Task: estimate the r2SCAN+U result for MgNiMnF6 (space group P-31c).
Answer: average nickel spin moment with its induced spin polarisation included 2 μ_B and average manganese spin moment with its induced spin polarisation included 5 μ_B

Task: estimate the r2SCAN shifted to the HSE06 gap result for PbRu(PO4)2 (space group C2/m).
Answer: calculated absorption edge offset above Eg 0.13 eV, photon energy hν at the 10 per micron onset of direct absorption 2.30 eV, direct absorption coefficient at 589 nm 0.11 per μm and ideal solar conversion efficiency of a 0.5 micron thick PV cell without phonon-assisted absorption 14.9 %

Task: estimate the r2SCAN result for güggenite (Cu2MgO3).
Answer: magnitude of CQ(Mg) 7.53 MHz and Mg NQR frequency ν_NQR (highest line) 2.19 MHz

Q: What does r2SCAN+rVV10 give for CaAg3Te3 (space group R-3)?
A: The tellurium electric field gradient (Vzz) is 5.36 ×10²¹ V/m² and the tellurium electric field gradient (EFG) asymmetry parameter is 0.77.